Computed values

| Compound | Symmetry | Case | Method | Result |
|---|---|---|---|---|
| In3Ga2Te5 | #12 | (010) face, 8.5 Å thick film | r2SCAN | surface energy 0.21 J/m2 |
| In2Ga3P4As | Cm | neutral Ga vacancy (site 2 of 3), 30-atom cell | r²SCAN+rVV10+SOC | computed largest eigenvalue gap in the neighborhood of the Fermi level 1.253 eV; computed HOMO-LUMO energy gap ΔEHL 0.000 eV |
| Pt2NiAg | P4/mmm | (110) surface, 7.7 Å film | PBEsol | work function φ 5.19 eV |
| MoIr3Al2 | P4/mmm | (110) surface, 6.1 Å film | PBEsol | work function φ 4.91 eV |
| BiAs3S6 | #11 | - | BEEF-vdW | computed largest eigenvalue gap in the neighborhood of the Fermi level 0.969 eV; computed HOMO-LUMO energy gap ΔEHL 0.969 eV |
| Zr2Pt9Sn | #123 | cobalt substitutional on platinum (site 2 of 4), on 1 of 18 sublattice sites | PET-OMat-S (machine-learned potential) | substitution energy 1.09 eV |
| ScVB4 | #191 | - | PET-OMAD-S (machine-learned potential) | elastic modulus C44 216.4 GPa; Poisson's ratio (Hill) 0.125; longitudinal sound velocity vl (polycrystalline) 10.62 km/s; polycrystalline transverse sound velocity 6.953 km/s; Debye temperature from elastic constants 1106 K |
| InAl5Sb6 | #6 | neutral missing antimony atom (site 6 of 6), supercell size: 48 atoms, reference: pure elements | PET-OMat-S (machine-learned potential) | defect formation enthalpy ΔHf 3.38 eV |